Formula & Space group & System & Method & Remark & Result \\
\hline
acetic acid adsorbed on a free monolayer of MoS2 & - & coverage 0.72 per nm², intact & rev-vdW-DF2//r2SCAN+rVV10 & not checked against measurements & energy of adsorption, negative when adsorption is favorable -0.29 eV \\
rutile TiO$_{2}$ with 2 Ti replaced by Y and 1 oxygen vacancy in a supercell of 8 formula units & - & lowest arrangement found, (110) film at +2% biaxial strain, space group Imm2, the ideal rutile cell's axes a ≤ b & r2SCAN+rVV10 & this method missed its lab check; for one orientation of the dopants; r2SCAN+rVV10 missed a lab check of how strain shifts anatase's soft mode; undoped rutile TiO2 comes out much too soft & soft-mode frequency along the a axis 172 cm⁻¹; ω$_{soft}$ (E ∥ b) 172 cm⁻¹; soft-mode frequency (E ∥ c) 93 cm⁻¹; soft-mode fraction of the ionic dielectric tensor component ε$_{ion}$,aa 0.75; relative contribution of the soft mode to the lattice dielectric constant along b 0.75; proportion of the ionic dielectric response along c arising from the soft phonon 0.11 \\
SiHMe3 adsorbed on bare monoclinic ZrO2(-111) & - & coverage 0.75 per nm², intact & HSE06-D3//r2SCAN+rVV10 & not checked against measurements; at best metastable, as a reacted form is lower in r2SCAN+rVV10 & energy of adsorption, negative when adsorption is favorable -1.03 eV \\
BN & No. 216 & silicon at the nitrogen position, charge +2, 3 unpaired electrons & r2SCAN + T-matrix & not checked against measurements; the defect's scattering is probably a little low; a weak resonance can come from the cell's size; leaves out scattering by the defect's spin or reorientation & frequency of resonant phonon scattering 9.8 THz \\
reaction MoO2(acac)2* + O* → MoO2(acac)* + CH3C(O)2CHC(CH3)O* on Mo(110) & - & acac: acetylacetonate & rev-vdW-DF2 & the saddle has no imaginary mode on a rigid slab & Mo–O distance in the transition state, breaking bond 3.25 Å; d(C–O) at the transition state for the incipient bond 1.50 Å; total net Bader charge of the adsorbed species in the TS geometry -3.80 e; zero-point energy correction to the forward activation energy -0.03 eV \\
gaseous Ir(C5Me5)(CO)2⁻ & - & doublet, anion of: dicarbonyl(pentamethylcyclopentadienyl)iridium & ωB97X-D3(BJ) & the ion is at best metastable & zero-point vibrational energy (ZPVE) 6.440 eV \\
4H-SiC & No. 186 & magnesium at the silicon position, on the quasi-cubic site of Si, net spin 1 μB at charge -1 and 0 μB at charge -2 & HSE06 hybrid DFT & such energies were too low in their lab check & vertical emission energy for radiative capture of an electron by the defect in charge state -1 1.58 eV; vertical photoionization energy for electron emission from charge state -2 2.32 eV; vertical luminescence energy for valence-band hole capture, initial defect charge -2 0.82 eV; optical ionization energy (vertical) for hole detrapping from charge -1 1.56 eV \\
amorphous InGaZnO4 with 6.9 OH per nm² & - & surface O atom (bonded to H and Ga; donating an H bond to O; level with the surface's top heavy atom) & r2SCAN ΔSCF on r2SCAN+rVV10 geometries & its lab check passed, but had no case like this; one small patch, and a learned potential made the glass; the surface is metastable, as it has a lower form & O 1s BE (vs. E$_{vac}$, one-point calibration to experiment) 536.09 eV; O 1s chemical shift referenced to the substrate's own O 1s line 1.55 eV; O 1s XPS shift due to initial-state effects, measured from the substrate's own peak -0.08 eV; ΔBE_final(O 1s) vs. substrate peak 1.63 eV \\
the gas-phase reaction SiH3Br → SiHBr + H2 & - & - & transition-state theory on CCSD(T)//PBE0-D3(BJ) with Lindemann falloff & the same calculation in ωB97M-V missed its lab check on main-group rates & log10 of the pressure-dependent rate constant in s⁻¹ at 300 °C and 100 Pa of N$_{2}$ -11.0 \\
the reaction Al(CH3)2Cl* + TiF4* → Al(CH3)2ClF* + TiF3* on Al-terminated Al3Ti(110) & - & - & harmonic transition-state theory on rev-vdW-DF2 & this method missed its lab check on barriers; only an estimate, as no saddle converged & log10(k$_{rev}$/s⁻¹) at 300 °C, per site at unit coverages 4.6 \\
gas-phase ligand exchange Ru(C2H5)Cp(CO)2 + AlH3 → RuH(C2H5)(CO)2 + AlH2Cp & - & - & ωB97X-D3(BJ) & - & Al-C distance (new bond, second product) 2.23 Å; Al–C Mayer bond order in the second product (new bond) 1.88; Hirshfeld charge at the Al center of the second product 0.40 e \\
gas-phase reaction ScCl3 + H2O → ScCl2(OH) + HCl & - & - & ωB97M(2)//PBE0-D3(BJ) & not checked against measurements & reaction enthalpy at 298 K 22.4 kJ/mol \\